Q: What does DFT-r2SCAN give for RuAl (ruthenium aluminide) (Pm-3m) (pure shear stress on the (123) plane in the [11-1] direction) (remark: run without spin, though a magnetic state lies lower at the highest stress; past the first instability in r2SCAN)?
A: The minimum eigenvalue of the acoustic tensor at 21% shear strain is 30.2 GPa and the minimum eigenvalue of the acoustic tensor at 24.5% shear strain is 10.3 GPa.

Q: What does ωB97M-V//ωB97X-D3(BJ) give for the gas-phase dissociative electron attachment e⁻ + In(C5Me5)Me → InMe⁻ + C5Me5 (remark: not checked against measurements)?
A: The reaction threshold energy from thermochemistry at 0 K is 0.83 eV.

Q: What does ωB97M-V//r2SCAN+rVV10 give for the etch reaction GaF3(s) + 3 HNMe2(g) → Ga(NMe2)3(g) + 3 HF(g) of GaF3(s) (R-3c) (remark: only r2SCAN+rVV10 has a lab check's verdict)?
A: The overall reaction energy, normalized per atom removed is 4.17 eV.

Task: estimate the DFT-r2SCAN result for Pt on Ni's site in NiAl (Pm-3m).
Answer: q_Bader(Pt) -3.08 e, Pt site moment, m(Pt) 0.0 Bohr magnetons, Ω_rel 6.0 Å^3, closest Pt-Al contact 2.55 Å and closest Pt-Ni contact 2.86 Å

Q: What does r2SCAN on r2SCAN+rVV10 geometries give for the reaction Si-O + HF → Si-F + H-O of one molecule with one Si-O bond in amorphous SiO2 (at the bond with the lowest transition state found) (remark: barely checked against measurements; a learned potential made the glass; probably about 0.2 eV too low, to judge by coupled cluster on molecules)?
A: The E_act with respect to the molecule's most favorable state next to the bond is 0.89 eV.

Task: estimate the transition-state theory on optB88-vdW//r2SCAN+rVV10 result for H2 adsorbed on a full inhibitor layer of (dimethylamino)trimethylsilane (bound by SiMe3(NMe2) → SiC5H14N* + ½ H2; 1.8 per nm²) on bare Pt(111) (1.67 nm² cell, gas at 10 Pa) (remark: r2SCAN+rVV10 missed its lab check on layers' densities and losses).
Answer: log₁₀ of the equilibrium fractional surface coverage of the undissociated molecule at 250 °C, reactions excluded -8.6

Q: What does HSE06 on r2SCAN geometries give for an In atom (bonded to 6 O at 2.08 to 2.23 Å) in a-InGaO (In:Ga = 1:1) (quenched, defect-free, sample ID 1) (remark: such values missed their lab check, which had only other elements; a learned potential made the glass)?
A: The ¹¹⁵In C_Q is -115 MHz.

Q: What does DFT-r2SCAN give for interstitial Ni (Ni_i) in wurtzite gallium(III) nitride (+2 charge state with 2 unpaired e⁻)?
A: The nearest-neighbor Ni–N distance (3 N atoms) is 2.08 Å, the radial force constant kr between Ni and each of its 3 nearest N neighbours is 4.7 eV/Å², the nearest-neighbor Ni–Ga distance (3 Ga atoms) is 2.28 Å, the radial force constant kr between Ni and each of its 3 nearest Ga neighbours is 9.3 eV/Å², the Ni–N distance (4th to 6th nearest N atoms) is 2.36 Å and the bond-stretching force constant k between Ni and its 4th through 6th closest N atoms is -0.1 eV/Å².

Q: What does RPBE on r2SCAN geometries give for vacancy-mediated Ti diffusion in HfN (hafnium mononitride) (Fm-3m) (occupying the Hf lattice site, associated with a missing Hf atom) (remark: not checked against measurements)?
A: The vacancy–solute binding energy, positive for attraction is 0.03 eV.

Q: What does ωB97M-V with measured sublimation enthalpies and rev-vdW-DF2's formation energy of the solid give for the reaction 2 Ni(Me-amd)2(g) + 1/2 Si2H6(g) → Ni2Si(s) + 4 CH3NC(CH3)NCH2(g) + 7/2 H2(g) (Me-amd: N,N'-dimethylacetamidinate) (remark: this method missed its lab check)?
A: The reaction enthalpy ΔH at T = 298 K is 0.84 eV.

Q: What does DFT-HSE06 give for interstitial H near the interface of Hf0.5Zr0.5O2/SiO2 on Si(001) (0.3 Å into the amorphous SiO2 from interface 4, the lower (001) face of Si against SiO2, bonded to 1 O at charge +1, bonded to 1 Si at charge -1, Fermi level at the VBM of Si, against H2 molecules) (remark: one site in one model; its depth differs with its charge; not checked against measurements)?
A: The formation energy (q = -1) is 1.35 eV.

Task: estimate the DFT (LDA) result for rutile-structured TiO2 with Ti-site co-substitution of 1 La and 1 Ta per 8-f.u. supercell (energetically most favorable arrangement found, stress-free (P1), referred to the ideal rutile cell with a ≤ b) (remark: not checked against measurements; the rutile cell is partly reconstructed; undoped rutile TiO2 comes out much too soft; includes local shifts around the defects).
Answer: average a-axis polar displacement of titanium atoms 0.085 Å, mean Ti polar displacement ⟨ub⟩ 0.093 Å and site-averaged Ti polar displacement δc 0.036 Å